Calculations on the Al-terminated NiAl(100) surface with one Al atom at 5.7 Å depth replaced by Mg with BEEF-vdW on rescaled rev-vdW-DF2 geometries (remark: the same calculation in rev-vdW-DF2 missed its lab check on pure metals; the clean slab may be magnetic) yield a substitution energy (Mg taken from solid Mg, Al returned to solid Al) of 0.88 eV. Calculations on Si at an Ta site in a-Ta39Al14N47 (mean over sites) with DFT (r2SCAN) (remark: not checked against measurements; a learned potential made the glass) yield a substitution energy (against bulk Si and bulk Ta) of 1.97 eV.